Simulation summary

PBEsol gives trigonal molybdenum mononitride (P31c, no. 159) a density of states within about 0.4 eV of the Fermi energy of 0.408 states/eV per atom.
TM predicts that a neutral cadmium antisite on the sulfur site (site 1 of 4) in rhombohedral Cd₄SnS₄Se (R3m, no. 160) (30-atom cell) has a density of states within about 0.4 eV of the Fermi energy of 0.212 states/eV per atom.
HSE06 gives the orthorhombic ZrRh₂ (100) surface (Pnma, no. 62) (8.3 Å film) a WF of 3.8 eV.
LDA predicts that tetragonal YRuZn₂ (I4/mmm, no. 139) has a density of states within about 0.2 eV of the Fermi energy of 0.368 states/eV per atom and a mean Fermi velocity ⟨vF⟩ of 6.105 10⁵ m/s.